First-principles data

[HSE] BAl3N3P (No. 38): formation energy = -1.0 eV per atom
[DFT-LDA] Al2Ga2TiO8 (No. 12) (remark: doubtful: it includes the strain energy of another functional's geometry): formation energy = -2.9 eV per atom
[GGA-PBEsol] Pb2Sn2HgS5 (No. 8): formation energy = -0.4 eV per atom
[revTPSS] Hf4Pd (No. 139) (remark: doubtful: it includes the strain energy of another functional's geometry): formation energy = -0.3 eV per atom